First-principles data

1. perovskite SrTiO3 with 6 Ca for Sr and 6 Hf for Ti in 8 formula units, one quasi-random cell, stress-free, space group P1, pseudocubic axes a ≤ b ≤ c: PBEsol on r2SCAN+rVV10 geometries (remark: not checked against measurements) mean Born dynamical charge of oxygen in the a direction -2.75 e, mean Born charge of oxygen in the b direction -2.77 e, average Born effective charge of O along the c axis -2.71 e